Simulation summary

GaInP₂ (space group P4̄m2)
functional: r²SCAN
average volume per atom: 22.9 Å^3/atom